crystal	system	method	remark	result
initially bare α-Al2O3(0001), after replacing 7.3 O per nm² by S	reaction O(surface) + H2S(g) → S(surface) + H2O(g), 1.37 nm² cell	rev-vdW-DF2//r²SCAN+rVV10	not checked against measurements; a rebuilt layer, which a real surface needn't reach	average reaction energy from zero to this coverage 0.58 eV; mean ΔE_rxn from 5.1 nm⁻² up to this coverage 0.61 eV
bare 2×2-reconstructed Si(111) containing adatoms and rest atoms, following iodine adsorption to 2.6 × 10¹⁴ cm⁻²	reaction 1/2 I2(g) → I(surface), 1.53 nm² cell	HSE06//r²SCAN+rVV10	r2SCAN+rVV10 missed its lab check on metals; a rebuilt layer, which a real surface needn't reach	average reaction energy from zero to this coverage -1.93 eV; mean ΔE_rxn from 1.3 nm⁻² up to this coverage -1.91 eV
O-adsorbed Ir(111) (θ = 23.6 O/nm², initially adsorbate-free surface)	reaction 1/2 O2(g) → O(surface), 0.76 nm² cell	RPBE//r²SCAN+rVV10	r2SCAN+rVV10 missed its lab check; a rebuilt layer, which a real surface needn't reach; r2SCAN+rVV10's magnetism here may be an artefact	average reaction energy from zero to this coverage -0.63 eV; mean ΔE_rxn from 15.7 nm⁻² up to this coverage -0.34 eV
initially bare rutile SnO2(110), after adsorbing 3.1 H per nm²	reaction 1/2 H2(g) → H(surface), 1.29 nm² cell	rev-vdW-DF2//r²SCAN+rVV10	not checked against measurements; a rebuilt layer, which a real surface needn't reach; electrons probably enter the slab's conduction band, so it's sensitive to the cell and method; sensitive to the slab's thickness	average reaction energy from zero to this coverage -1.09 eV; mean ΔE_rxn from 1.6 nm⁻² up to this coverage -0.94 eV
H-terminated Ge(111) (one H per top Ge atom) with 0.8 H per nm² replaced by Br	reaction H(surface) + HBr(g) → Br(surface) + H2(g), 1.25 nm² cell	r²SCAN+rVV10	this method missed its lab check on metals	average reaction energy from zero to this coverage -0.94 eV
I-adsorbed W(110) (θ = 1.2 I/nm², initially adsorbate-free surface)	reaction 1/2 I2(g) → I(surface), 0.85 nm² cell	RPBE//r²SCAN+rVV10	r2SCAN+rVV10 missed its lab check	average reaction energy from zero to this coverage -1.96 eV
H-adsorbed cubic TaN(100) (θ = 7.8 H/nm², initially adsorbate-free surface)	reaction 1/2 H2(g) → H(surface), 0.77 nm² cell	r²SCAN+rVV10	not checked against measurements; a rebuilt layer, which a real surface needn't reach; r2SCAN+rVV10's magnetism here may be an artefact; the starting surface has a lower form	mean ΔE_rxn from 5.2 nm⁻² up to this coverage -0.28 eV
GaN(10-10), with one F on each top Ga and one H on each top N, after replacing 4.1 N per nm² by 3 F each	reaction N(surface) + 3/2 F2(g) → 3 F(surface) + 1/2 N2(g), 0.99 nm² cell	r²SCAN+rVV10	not checked against measurements	average reaction energy from zero to this coverage -9.22 eV
initially bare Cu2O(111) after substitution of 4.8 O per nm², each by 2 Cl	reaction O(surface) + Cl2(g) → 2 Cl(surface) + 1/2 O2(g), 1.24 nm² cell	RPBE//r²SCAN+rVV10	not checked against measurements; a rebuilt layer, which a real surface needn't reach	average reaction energy from zero to this coverage -1.19 eV
bare InP(110) following bromine adsorption, 12.2 × 10¹⁴ cm⁻² Br added	reaction 1/2 Br2(g) → Br(surface), 1.47 nm² cell	(RPA+rSE)@PBEsol//r²SCAN+rVV10	r2SCAN+rVV10 missed its lab check on metals; a rebuilt layer, which a real surface needn't reach	average reaction energy from zero to this coverage -1.38 eV
initially bare α-MoO3(010), after replacing 3.1 O per nm² by S	reaction O(surface) + H2S(g) → S(surface) + H2O(g), 1.29 nm² cell	HSE06//r²SCAN+rVV10	not checked against measurements; the slab may be too thin	average reaction energy from zero to this coverage -0.06 eV; mean ΔE_rxn from 1.5 nm⁻² up to this coverage -0.06 eV
I-adsorbed Nb(110) (θ = 13.0 I/nm², initially adsorbate-free surface)	reaction 1/2 I2(g) → I(surface), 0.92 nm² cell	r²SCAN+rVV10	this method missed its lab check; a rebuilt layer, which a real surface needn't reach	average reaction energy from zero to this coverage -1.79 eV; mean ΔE_rxn from 9.8 nm⁻² up to this coverage -0.57 eV